Computed values

Formula; Symmetry; System; Functional; Remark; Result; experiment
InSbSSe₂; -; neutral selenium antisite on the indium site in a sheet, 35 atoms/cell; DFT-HSE06; -; "computed widest gap near the Fermi level 0.795 eV; computed gap between filled and empty levels 0.795 eV; net spin moment of the cell 1 μB; largest spin moment on one atom 0.197 μB"; -
ordered GaTe₀.₂₅Se₀.₇₅; P2₁/m; neutral interstitial gallium, 32 atoms/cell; r²SCAN+D3(BJ); -; largest shift of a host atom 0.181 Å; -
Na5HCl4; I4/mmm; -; DFT-HSE06; -; computed smallest direct gap 5.547 eV; -
Sb₂SSeI₂; Pm; neutral sulfur antisite on the iodine site (3-fold site), pure-element reservoirs, 24-atom supercell; HSE06+D3(BJ); doubtful: it includes the strain energy of another functional's geometry; defect formation energy 1.61 eV; -
zircon-type hafnium silicate; -; sodium substituting for hafnium, x_Na = 16.7%; TASK; -; "net spin moment of the cell 3.026 μB; largest spin moment on one atom 0.461 μB"; -
ordered Ba₀.₇₅Sr₀.₂₅Mg₂; R3m; -; DFT-HSE06; -; density of states within about 0.4 eV of the Fermi level 0.755 states/eV per atom; -
CrB-type YGe; -; -; DFT-HSE06; -; computed band gap 0.00 eV; band gap 0 eV (metallic, no gap)
Ti8Nb2CrSb5; C2; Sn substituting for Sb (next to 2 Nb and 8 Ti), 1 in 10; HSE12; -; density of states within about 0.4 eV of the Fermi level 0.501 states/eV per atom; -
Y-Sc-Cu compound YSc₂Cu; Cmcm; neutral scandium antisite on the yttrium site, pure-element reservoirs, 32-atom supercell; vdW-DF2; doubtful: it includes the strain energy of another functional's geometry; defect formation energy 0.17 eV; -
α-Sr₂VO₄; -; scandium substituting for vanadium, 1 out of 5; DFT-r2SCAN; -; substitution energy -2.06 eV; -
K2TlVSe4; I-42m; (001) surface, 19.1 Å film; DFT-r2SCAN; -; ionization potential 5.57 eV; -
HfRuPtSi2; I-4m2; -; DFT-r2SCAN; -; density of states within about 0.2 eV of the Fermi level 0.338 states/eV per atom; -